{"formula": "O vacancy near the a-Al2O3/c-In2O3(001) (bixbyite) interface", "case": "4.7 Å into the bixbyite In2O3 from interface 1, total charge +2, reaction: H in the O vacancy + H on a nearby anion → the vacancy + H2", "xc": "r2SCAN + harmonic transition-state theory", "remark": "one path at one site in one model; the H2 is bound to the site; only H's modes are counted, with one too many at the saddle; no tunnelling; not checked against measurements", "forward kinetic isotope effect, k_H/k_D, at 125 °C": 1.7, "forward kinetic isotope effect, k_H/k_D, at 400 °C": 1.3}
{"formula": "a regular Ga-O bond near the interface of amorphous HfO2 on amorphous InGa3Zn2O8", "case": "1.6 Å into the amorphous InGa3Zn2O8 from interface 2, total charge 0, reaction: Ga-O + H2O → Ga-OH + H-O", "xc": "r2SCAN + harmonic transition-state theory", "remark": "one path at one site in one model; only H's modes are counted, with one too many at the saddle; no tunnelling; not checked against measurements", "forward kinetic isotope effect, k_H/k_D, at 125 °C": 0.9, "forward kinetic isotope effect, k_H/k_D, at 400 °C": 1.0, "KIE (k_H/k_D) of the reverse reaction at 125 °C": 0.6, "KIE (k_H/k_D) of the reverse reaction at 400 °C": 0.8}